DFT (LDA) gives a neutral Te vacancy in Cs2TeI4 (space group I4/mmm) (28-atom cell) a maximum atom-resolved spin moment of 0.000 μ_B.
DFT-HSE06 gives Au substituting for Pd (next to 3 Cd and 6 La) in LaPdCd (space group P31m) (1 in 9) (remark: doubtful: it includes the strain energy of another functional's geometry) a substitutional energy of 0.3 eV.
r2SCAN+rVV10 gives a sheet of CaTlI3 (space group P21/m) (3 layers) a reciprocal of the direction-averaged inverse hole effective mass of 1.461 m_0.
DFT-PBEsol gives neutral Sb(i) in In3AsSb2 (space group Cm) (24-atom supercell, referenced to the pure elements) (remark: doubtful) a formation energy of 1.3 eV.